First-principles data

DFT-r2SCAN gives a H interstitial defect (H_i) in zinc-blende gallium phosphide (net magnetization 1 μB (q = 0), 0 μB (q = -1), metastable geometry for q = -1) (remark: one charge is never the lowest (negative U); such energies were too low in their lab check) an Eem for electron capture at q = 0 (vertical, if radiative) of 0.29 eV, a vertical photoionization energy for electron emission from charge state -1 of 0.76 eV, a vertical PL energy, valence band hole captured by the defect at q = -1 of 1.09 eV and a Franck-Condon photoionization energy for hole release from charge 0 of 1.56 eV.
DD-r2SCAN predicts that Y-site Zr (Zr_Y) in cubic yttrium oxide (Y site surrounded by 6 O atoms averaging 2.28 Å away, m_tot(q = +1) = 0 μB, m_tot(q = 0) = 1 μB, q = +1 not in its ground-state configuration) (remark: the host also self-traps holes; such values missed their lab check) has a vertical PL energy, valence band hole captured by the defect at q = 0 of 4.49 eV.